Simulation summary

At the transition-state theory on ωB97M-V//r2SCAN+rVV10 level, the reaction [C7H8N]* + HfCl4 → Cl* + [C7H8N]HfCl3 at a full inhibitor layer of p-toluidine (bound by toluidine + OH* → C7H8N* + H2O; 4.2 per nm²) on non-crystalline HfO$_2$ with 6.7 surface OH groups per square nanometer (supercell area 1.19 nm², p$_{gas}$ = 10 Pa) (remark: not checked against measurements; an unconfirmed saddle; one patch of a glass that a learned potential made; with estimated vibrations) shows a Arrhenius activation energy of the reaction from the adsorbed state (250 °C) of 1.04 eV, a log10 of the rate constant of the reaction from the adsorbed state in s⁻¹ (250 °C) of 1.1, a log10 of the reverse rate constant in s⁻¹ (250 °C) of 4.5 and a log10 of the reaction probability per collision (250 °C) of -12.2. At the transition-state theory on optB88-vdW//r2SCAN+rVV10 level, the reaction [C3H4F3S]* + MoCl5 → Cl* + [C3H4F3S]MoCl4 at a full inhibitor layer of CF3C2H4SH (bound by CF3C2H4SH → C3H4SF3* + ½ H2; 5.6 per nm²) on clean TiN (100) facet (supercell area 1.78 nm², p$_{gas}$ = 10 Pa) (remark: not checked against measurements; from a constrained structure, not a true saddle; the final products' energy is unknown; the top may be a constrained point on the way into the layer; with estimated vibrations) shows a log10 of the net rate per site in s⁻¹, ignoring competing reactions (250 °C) of -37.2, a log10 of the net rate per site in s⁻¹, ignoring competing reactions (400 °C) of -29.4 and a log10 of the net rate per site in s⁻¹, ignoring competing reactions (550 °C) of -24.5. At the r2SCAN+rVV10 level, tricarbonyl(trimethylenemethane)ruthenium adsorbed on a full inhibitor layer of (dimethylamino)dimethyl(3,3,3-trifluoropropyl)silane (bound by SiMe2(C2H4CF3)(NMe2) + H* → SiC5H10F3* + C2H7N; 2.1 per nm²), less one molecule per cell, on non-crystalline SiO$_2$ with 4.1 surface OH groups per square nanometer (simulation cell cross-section 1.45 nm²) (remark: one patch of a glass that a learned potential made; the slab has a lower form) shows a shortest distance from the molecule's O to the surface's Si of 3.20 Å, a height of the precursor's Ru above the undisturbed layer's top heavy atom of -2.0 Å and a net Bader charge of the adsorbed molecule of 0.00 e. At the rev-vdW-DF2//r2SCAN+rVV10 level, the reaction C11H26NSi* + H2O → C11H27NOSi + H* at a full inhibitor layer of (dimethylamino)dimethyl(octyl)silane (bound by SiMe2(nOct)(NMe2) → SiC11H26N* + CH3*; 1.3 per nm²) on bare W(110) surface (simulation cell cross-section 1.48 nm²) (remark: r2SCAN+rVV10 missed its lab check on layers' densities and losses; crowded by its periodic images; the adsorbed and transition states count from slightly different forms of the surface; the reference surface relaxed to a lower form) shows an activation barrier (from the adsorbed state) of 1.34 eV.